H/Ge(110) surface, H-covered everywhere but the reaction site, reaction C2H4(g) → C2H4* (addition to dangling bonds; one C atom bonds to each site) at two top atoms that face each other across a trough (bare Ge and bare Ge), 1.36 nm² supercell by r²SCAN+rVV10 => ZPE contribution to the surface reaction barrier Ea, referenced to the adsorbed reactant -0.03 eV, ΔE_ZPE of the TS with respect to the separated reactants 0.04 eV, ZPE correction to the adsorption energy of the unreacted adsorbed state 0.07 eV, change in zero-point energy from the separated reactants to the product 0.11 eV